Calculated properties

clean (-111)-oriented monoclinic ZrO2 surface, Cl atom (bonded to Cl) of intact adsorbed Cl2, coverage 0.75 × 10¹⁴ cm⁻² by r2SCAN ΔSCF on r2SCAN+rVV10 geometries (remark: not checked against measurements; at best metastable, as a reacted form is lower) => initial-state part of the Cl 2p3/2 XPS chemical shift relative to chlorine bonded to one neighboring chlorine in Cl2 vapor -0.24 eV
NiSi(010) (clean surface, Pnma indexing, b = shortest axis), C atom (bonded to H and 2 C) of intact adsorbed Ru(EtCp)2, coverage 0.44 × 10¹⁴ cm⁻² by PBEsol ΔSCF on r2SCAN+rVV10 geometries (remark: its lab check passed, but had no case like this; the thin slab distorts; the surface is metastable, as it has a lower form; partly dissociated, with a bond stretched by over 18%) => C 1s binding energy (referenced to the Fermi level, calibrated to one measured line) 284.03 eV
wurtzite AlN, complex formed by a Ca-on-Al substitution and a C-on-N substitution, charge +1, spin 1/2, about Cs symmetry, nucleus: N with 4 Al at 1.87 to 1.90 Å, 5.18 Å from the atom with the most spin by HSE06 (remark: this charge is never the stable one) => ¹⁴N isotropic hyperfine coupling constant -4.84 MHz, ¹⁴N dipolar HFCC A_dip (A∥ = A_iso + 2A_dip) -2.49 MHz, quadrupolar coupling constant C_Q for nitrogen-14 0.41 MHz, nuclear quadrupole coupling asymmetry η 0.52, site spin magnetisation (Voronoi-cell integration) -0.048 electrons, PAW-sphere s spin population of the atom -0.002 electrons
amorphous InGaZnO4 with 6.9 OH per nm², surface Zn atom (bonded to 3 O, and to O of the adsorbate; 0.8 Å below the adsorbate-free surface's top heavy atom) beside the adsorbed product of the step O-Sn(OMe)3* + H2O → O-Sn(OH)(OMe)2* + MeOH (earlier: Sn(OMe)4 monomer binds at O-H and loses OMe as MeOH), coverage 0.86 per nm² by HSE06 ΔSCF on r2SCAN+rVV10 geometries (remark: its lab check passed, but had no case like this; one small patch, and a learned potential made the glass; the surface is metastable, as it has a lower form; the product may have lower forms) => ΔE_B(Zn 2p3/2) relative to the substrate line 0.56 eV
ferroelectric o-phase (Pca21) HfO2 (001) layer between two grounded Ta-terminated TaC (111) contacts, monodomain film of 8 cation layers, rocksalt TaC electrodes strained to the film lattice, sharp interfaces, P relative to cubic fluorite by TASK on r2SCAN+rVV10 geometries (remark: the same calculation in r2SCAN+rVV10 missed its lab check; includes any change in the interface's bonding) => change in electron Schottky barrier height on polarization reversal (P away from minus toward the electrode) -0.85 eV
amorphous In-Ga-Zn-O (In:Ga:Zn = 3:1:1), Ga atom (neighbours O at 1.80, 1.80, 1.84 and 1.88 Å; nearest metal Ga at 2.92 Å; 2.58 Å from the defect) at interstitial H (charge +1; as a hydroxyl; nearest metals In at 2.5 Å, Ga at 2.6 Å, Zn at 2.6 Å, In at 2.6 Å and In at 2.7 Å) by HSE06 ΔSCF on r2SCAN geometries (remark: not checked against measurements; a learned potential made the glass; without the cell's charged background, about 0.2 eV higher per unit of positive charge) => Ga 2p XPS binding energy shift vs. the mean over Ga atoms in the defect-free film -0.01 eV
amorphous In-Ga mixed oxide with a molar In-to-Ga ratio of 2:1, O atom (bonded to 2 In and 1 Ga; 3.15 Å from the defect) at an O vacancy holding two H (charge +2; as one H on metal and a hydroxyl; the missing O was bonded to 1 In and 2 Ga; nearest metals Ga at 1.8 Å, Ga at 2.0 Å, In at 2.6 Å, In at 3.3 Å and In at 3.3 Å) by LAK on r2SCAN geometries (remark: such values missed their lab check; a learned potential made the glass; includes a lasting rearrangement of the glass) => ¹⁷O quadrupole coupling C_Q (eQV_zz/h) 4.70 MHz
the aqueous cleavage of the Si-Si bond of SiH2(SiH3)-SiH3 (a cluster model of silicon) by HF, 1 further explicit water, etchant at 1 mol/L, associative path by DLPNO-CCSD(T)/CBS//B3LYP-D4 plus ωB97M-V/SMD solvation (remark: this method missed its lab check) => overall free-energy barrier ΔG‡ (25 °C, largest climb from the reactants or any earlier minimum) 165.9 kJ mol⁻¹, per-bond log10 TST rate (rate in s⁻¹) for 1 M etchant at T = 25 °C -16.3
silanol-terminated SiO2 (α-cristobalite, (101) face) with 4.9 single ≡Si–OH sites per nm², C atom (in C3MnO3; bonded to O and Mn; one of 3 alike) of the adsorbed product of the step O-H* + Mn(MeCp)(CO)3 → O-Mn(CO)3* + MeCpH, coverage 0.61 × 10¹⁴ cm⁻² by r2SCAN ΔSCF on r2SCAN+rVV10 geometries (remark: not checked against measurements; the product may have lower forms; less sure, as electrons probably drifted into a level that the hole pulls down) => core-level C 1s binding-energy shift (relative to C bonded to O and Mn in gaseous Mn(MeCp)(CO)3) 0.24 eV, final-state (screening) part of the C 1s shift (relative to C bonded to O and Mn in gaseous Mn(MeCp)(CO)3) -0.44 eV
N diffusion away from the bulk at the Al-terminated Al3Ti(110) surface, 1.4 N/nm², most stable site at 2.15–5 Å depth → most stable site at depth ≤ 2.15 Å by BEEF-vdW on rescaled rev-vdW-DF2 geometries (remark: not checked against measurements) => overall energy barrier without zero-point correction 1.16 eV
amorphous In-Ga-Zn-O (In:Ga:Zn = 2:3:1), O atom (of a hydroxyl; neighbours Ga at 1.88 Å (which has 4 O), In at 2.15 Å (6 O); H at 0.975 Å; 0.98 Å from the defect) at interstitial H (charge +1; as a hydroxyl; nearest metals Ga at 2.4 Å, Ga at 2.6 Å, In at 2.7 Å, Ga at 2.8 Å and Ga at 3.0 Å) by LAK ΔSCF on r2SCAN geometries (remark: a learned potential made the glass; without the cell's charged background, about 0.2 eV higher per unit of positive charge) => O 1s XPS binding energy shift vs. the mean over O atoms in the defect-free film 1.86 eV
bare Si0.5Ge0.5(100), with buckled dimers (p(2×2)), F atom (bonded to Si of the surface; F-surface Si 1.62 Å) of reacted XeF2 (split into Xe (with no bond to the surface) and 2 × F (on Si)), coverage 0.82 per nm² by r2SCAN+rVV10 (remark: one random arrangement of the alloy; other products may be lower) => z coordinate relative to the highest non-hydrogen atom of the slab without adsorbate 1.0 angstrom
amorphous In-Zn mixed oxide with a molar In-to-Zn ratio of 2:1, In atom (with a share of the trapped electrons; neighbours O at 2.15, 2.15, 2.19 and 2.59 Å; nearest metal In at 2.78 Å; 3.63 Å from the defect) at interstitial H (charge -1; as a hydroxyl; nearest metals Zn at 2.4 Å, In at 2.5 Å, Zn at 2.8 Å, Zn at 2.8 Å and Zn at 2.9 Å) by HSE06 ΔSCF on r2SCAN geometries (remark: not checked against measurements; a learned potential made the glass; it may ionize in a larger cell; metals trap two of the electrons, and in HSE06 such forms are almost never as stable as charge +1; includes a lasting rearrangement of the glass; without the cell's charged background, about 0.2 eV higher per unit of positive charge) => In 3d XPS binding energy shift vs. the mean over In atoms in the defect-free film -0.27 eV
AlN:Zn,Ti (16.7 and 16.7 cat%, respectively), layered hexagonal structure with the layers fixed flat, in-plane cell vectors of the wurtzite phase's (0001) plane scaled by +2% biaxial strain, one special quasi-random Al32Zn8Ti8N48 cell by PBEsol (remark: not checked against measurements) => a-axis lattice constant 3.232 angstrom, lattice parameter c 4.402 angstrom
an extra Fe atom in hydrogenated amorphous silicon nitride (SiN:H) with 20% H, charge +2, mean over cells' lowest sites by r²SCAN (remark: this method missed its lab check; the glass is a bond-switching model; the guest binds to a flaw of the glass in some cells) => NN distance around Fe 1.91 angstrom
an O vacancy near the interface of SiO2 on Si(110), 2.6 Å into the amorphous SiO2 from interface 1, total charge 0, reaction: Si-Si + a free H atom → Si• + H-Si, or a bridge of H by r2SCAN + harmonic transition-state theory (remark: one path at one site in one model; only H's modes are counted, with one too many at the saddle; no tunnelling; not checked against measurements) => k_H/k_D for the forward reaction at 125 °C 0.5, k_H/k_D for the forward reaction at 400 °C 0.8, reverse H/D kinetic isotope effect at 125 °C 1.5, reverse H/D kinetic isotope effect at 400 °C 1.2
zincblende ZnS, S-on-Zn antisite, charge 0, atom: S with 3 Zn at 2.25 Å, 3.2 Å from the defect by PBEsol ΔSCF on r2SCAN geometries (remark: such values missed their lab check, which had only other elements) => S 2p core-level shift (CLS) referenced to the ideal bulk crystal -0.92 eV
pristine W(110), O atom (in C4H10O2P; bonded to H and P, and to W of the surface) of reacted BuPO3H2 (split into C4H10O2P (on W) and OH (on W)), coverage 0.67 × 10¹⁴ cm⁻² by PBEsol ΔSCF on r2SCAN+rVV10 geometries (remark: not checked against measurements; other products may be lower) => core-level O 1s binding-energy shift (relative to O bonded to H and P in gaseous BuPO3H2, after adding the adsorbate-free surface's work function) -1.47 eV
SiHCl2 adsorbed on Si-terminated IrSi(011) (axes b < a < c) precovered with 4.4 PF3 per nm², cell cross-section 1.57 nm^2 by RPBE//rev-vdW-DF2 (remark: the same calculation in rev-vdW-DF2 missed its lab check on clean surfaces; an adsorbed state may be short-lived) => coverage-induced change in adsorption energy from the clean surface (positive if weaker) 2.18 eV
hexagonal Al3Ir (P6_3/mmc, no. 194), Na3As-type, (11-20)[1-100] shear, other stress components relaxed by PBEsol => true shear stress at a shear strain of 17.5% 6.36 GPa, true shear stress at a shear strain of 18.4% 6.17 GPa, true shear stress at a shear strain of 19.2% 2.42 GPa, true shear stress at a shear strain of 21% 1.01 GPa
SiMe4 adsorbed on hydroxylated β-Ga2O3(010), with 5.8 terminal OH and 5.8 bridging OH per nm², coverage 0.73 per nm², intact by r2SCAN+rVV10 => Q_Bader(adsorbate), net 0.02 e, shift in the local vacuum level above the surface upon adsorption -0.07 eV
the second transition state in the aqueous cleavage of the Al-N bond of AlF2(H2O)-NHAl(OH)2(H2O) (a cluster model of AlN) by HF, 3 further explicit waters, etchant at 1 mol/L, a path on which the metal first binds the new group; at this point: Al-N breaks and H transfer by ωB97M-V/SMD//B3LYP-D4 => bond order (Wiberg) of the Al–N linkage to the departing fragment 0.10, net atomic charge of the aluminum centre from intrinsic atomic orbitals 1.62 e, intrinsic atomic orbital (IAO) charge of the departing nitrogen -1.07 e
GaN (wurtzite), Mg content 16.7% and Ti content 16.7% of cation sites, (0001) thin film under +2% biaxial strain, one quasirandom Ga32Mg8Ti8N48 supercell by r2SCAN+rVV10 => average effective coordination number of N 3.9, average bond length l_av of N 1.973 angstrom
alpha-Al2O3, complex formed by interstitial Cu and a La-on-Al substitution, charge +3, spin 1, about C1 symmetry, nucleus: O with 1 Cu at 1.92 Å and 4 Al at 1.93 to 2.14 Å, 1.92 Å from the atom with the most spin by r2SCAN on HSE06 geometries => site spin magnetisation (Voronoi-cell integration) 0.154 electrons